Task: estimate the harmonic transition-state theory on RPBE//rev-vdW-DF2 result for the reaction Al(N(CH3)2)(EtCp)* → Al(N(CH3)2)* + (EtCp)* on Al/Ir-terminated IrAl(110).
Answer: decadic logarithm of the forward rate coefficient in s⁻¹ at 200 °C 9.3, decadic logarithm of the forward rate coefficient in s⁻¹ at 300 °C 10.0, decadic logarithm of the forward rate coefficient in s⁻¹ at 400 °C 10.5 and log10 k_b (s⁻¹ per site, unit coverages) at 300 °C 6.2

Task: estimate the PBEsol ΔSCF on r2SCAN+rVV10 geometries result for a C atom (bonded to 2 H, O and C) of intact adsorbed BuOH on O(2×2)/Ru(0001) surface with hcp-site O at 1/4 ML coverage (coverage 0.99 per nm²) (remark: not checked against measurements).
Answer: core-level C 1s binding-energy shift (relative to C bonded to 2 H, O and C in gaseous BuOH, after adding the adsorbate-free surface's work function) -0.71 eV

Q: What does HSE06 (partly with r2SCAN force constants) + T-matrix and Boltzmann transport give for I_P in cubic indium phosphide (space group F-43m, #216) (charge +2, no free-carrier scattering, 1e20 defects/cm³) (remark: the same calculation in r2SCAN missed its lab check on dopants that give free carriers; the defect's scattering is probably a little low)?
A: The lattice thermal conductivity at 300 K with a boundary scattering length of 20 nm is 3.49 W m⁻¹ K⁻¹, the lattice thermal conductivity at 300 K with a boundary scattering length of 100 nm is 6.54 W m⁻¹ K⁻¹ and the lattice thermal conductivity at 300 K with a boundary scattering length of 1000 nm is 10.9 W m⁻¹ K⁻¹.

Task: estimate the RPBE at r2SCAN's lattice result for a vacancy of In next to interstitial H in bixbyite In2O3 (space group Ia-3) (charge -2, C1 symmetry, local vibrational mode: the 2nd highest of 3, a bend or wag of H across its bond to O).
Answer: harmonic wavenumber 1023 cm^-1

Task: estimate the rev-vdW-DF2 result for MeCp adsorbed on Rh(111).
Answer: net adsorbate charge (Bader partitioning of the electron density) -0.12 e, ΔΦ (after minus before adsorption) at one adsorbate per 1.01 nm² -1.01 eV and highest harmonic wavenumber of the adsorbate 3082 cm^-1

Task: estimate the transition-state theory on rev-vdW-DF2//r2SCAN+rVV10 result for the reaction O-[C3H9Si]* + Ir(acac)3 → O-Ir(acac)2* + [C3H9Si]acac (Ir(acac)3 = tris(acetylacetonato)iridium) at a full inhibitor layer of (dimethylamino)trimethylsilane (bound by SiMe3(NMe2) + H* → SiC3H9* + C2H7N; 0.7 per nm²) on methylated amorphous SiO2 (a model of SiOCH), with 2.8 Si-CH3 and 1.4 OH per nm² (1.45 nm² cell, gas at 10 Pa) (remark: not checked against measurements; crowded by its periodic images; from a constrained structure, not a true saddle; one patch of a glass that a learned potential made; the final products' energy is unknown; the slab may have a lower form; with estimated vibrations).
Answer: common logarithm of the net per-site reaction rate in s⁻¹ at 150 °C, competition from other reactions ignored -45.7, common logarithm of the net per-site reaction rate in s⁻¹ at 250 °C, competition from other reactions ignored -37.9 and common logarithm of the net per-site reaction rate in s⁻¹ at 350 °C, competition from other reactions ignored -32.5

Task: estimate the r2SCAN+rVV10 result for wurtzite Al₀.₆₇Sc₀.₃₃N with Si on 4.17% of the cation sites and C on 4.17% of the anion sites (stress-free, one quasi-random Al30Sc16Si2C2N46 cell).
Answer: effective coordination of Al atoms 4.0, mean bond distance of Al to its bonded neighbours 1.911 Å, effective coordination of Sc atoms 4.0, mean bond distance of Sc to its bonded neighbours 2.082 Å, effective coordination of Si atoms 4.0 and mean bond distance of Si to its bonded neighbours 1.794 Å

Task: estimate the HSE06 on r2SCAN geometries result for an In atom (neighbours O at 2.09, 2.12, 2.12, 2.29 and 2.34 Å; nearest metal Zn at 3.10 Å; 2.35 Å from the defect) at an O vacancy (charge +1; the missing O was bonded to 2 In, 1 Ga and 1 Zn; nearest metals Ga at 1.8 Å, Zn at 2.3 Å, In at 2.4 Å, In at 3.1 Å and Ga at 3.7 Å) in amorphous InGaZnO4 of low density (5.24 g/cm³) (remark: not checked against measurements; a learned potential made the glass; this method's Ga and In couplings were 30 to 70% too small in two measured radicals; the isotropic part lacks core polarization; this form is never the stable one in HSE06).
Answer: ¹¹⁵In isotropic hyperfine coupling constant 209 MHz, smallest-magnitude principal value of the ¹¹⁵In hyperfine tensor 203 MHz, second-strongest principal hyperfine coupling to the indium-115 nucleus 206 MHz and principal value of A(¹¹⁵In) with the largest magnitude 219 MHz